First-principles data

crystal, case, functional, remark, formation energy (against NH3(g) and H2(g)) [eV], change in adsorption energy from the clean surface (positive if weaker) [eV]
NH2NH adsorbed on Ru(0001) precovered with 5.9 O per nm², 1.02 nm² cell, r²SCAN+rVV10//rev-vdW-DF2, the same calculation in rev-vdW-DF2 missed its lab check on clean surfaces, 0.12, 0.06